r²SCAN run on Sr2MgAlIn2 (Cm), +1.5% uniaxial strain along [010] finished: a-axis lattice constant = 11.71 angstrom, lattice parameter b = 5.027 angstrom, unit-cell parameter c = 8.137 angstrom, volumetric mass density = 4.335 g/cm^3, average nearest-neighbor distance ⟨dNN⟩ = 3.065 angstrom, shortest center-to-vertex distance in the Sr coordination polyhedron = 3.426 angstrom
GGA-PBEsol run on Cu2As (Fm-3m), on the lattice of Rh2As (remark: without LO-TO splitting) finished: highest-frequency Γ mode without LO–TO splitting = 200 cm^-1
r²SCAN run on TiTaMnNi (F-43m), on the lattice of TiTaMnIr finished: average nearest-neighbor distance ⟨dNN⟩ = 2.668 angstrom, ⟨d⟩ from the Ni site to its 8 NNs = 2.668 angstrom
HSE run on TlScF6 (R-3), external pressure of 15 GPa finished: softest optical mode frequency at q = 0 (negative if unstable) = 33.55 cm^-1
GGA-PBEsol run on TiPt2Cu (I4/mmm) finished: elastic stiffness c13 = 187.1 GPa, elastic stiffness c33 = 324.9 GPa, elastic stiffness c44 = 122.6 GPa, ν (Hill average) = 0.311, longitudinal wave speed cL in a polycrystal = 4.982 km s⁻¹, polycrystalline transverse sound velocity = 2.609 km s⁻¹
r²SCAN+D3(BJ) run on InGa3Te3S (P3m1), (0001) biaxial strain, ε = -1% finished: a-axis lattice constant = 3.987 angstrom, unit-cell parameter c = 16.88 angstrom, volumetric mass density = 5.280 g/cm^3, average nearest-neighbor distance ⟨dNN⟩ = 2.559 angstrom, shortest center-to-vertex distance in the S coordination polyhedron = 2.550 angstrom, maximum first-shell bond length around sulfur = 2.550 angstrom
BEEF-vdW run on MgCdTe2 (R3m), -1% [0001] uniaxial strain finished: cell volume per atom = 35.9 Å³ per atom
PET-MAD-S 1.6 (machine-learned potential) run on zinc silicon arsenide (R3m), (11-20) biaxial strain, ε = -1% finished: E_strain = 1.843 meV/atom, mean in-plane stress σ∥ (positive = tensile) = -1.373 GPa